Computed values

formula, case, functional, effective coordination number of Al, mean bond length of Al [Å], effective coordination number of Mg, mean bond length of Mg [Å], effective coordination number of Ge, mean bond length of Ge [Å]
"layered hexagonal AlN co-doped with 8.33 cat% Mg and 8.33 cat% Ge, held flat", "no applied stress, one SQS realization with cell contents Al40Mg4Ge4N48", r2SCAN+rVV10, 4.6, 1.947, 4.8, 2.062, 4.7, 1.929